## Al3InPd4La2 [C222], neutral Pd-on-Al antisite (4-fold site), 30-atom supercell
PBEsol results
near-Fermi-level density of states (DOS, window half-width ≈ 0.4 eV): 0.665 states/eV per atom

## Pd2BiTe3 [P-3m1], Mo substituting for Bi, 1 in 6
PBEsol results
ΔE_sub: 3.09 eV

## AlInScN3 [P3m1], Hg incorporated on the In sublattice (site 1 of 2), sublattice concentration 1/6
SevenNet-l3i5 (machine-learned potential) results
ΔE_sub: 2.93 eV

## Mg3Y3Ir2Au [P-62m]
r2SCAN+SOC results
theoretical energy gap: 0.00 eV

## MgLa2Co2 [C2/m], (100) surface, 8.7 Å film
r2SCAN results
γ_surf: 0.89 J/m^2

## Co7Ge2Si2 [P3m1], neutral missing Co atom (site 2 of 7), 33-atom supercell
r2SCAN results
near-Fermi-level density of states (DOS, window half-width ≈ 0.4 eV): 0.702 states/eV per atom
near-EF spin polarization: -45.61 %
net μ_spin per cell: 21.75 μB
maximum local spin moment: 1.708 μB

## CdHg2ZnS4 [I-42m], (100) surface, 11.5 Å film
HISS+SOC results
theoretical energy gap: 2.14 eV

## Hf2ZnIn [P4/mmm], (110) surface, 4.3 Å film
LDA results
near-Fermi-level density of states (DOS, window half-width ≈ 0.2 eV): 1.674 states/eV per atom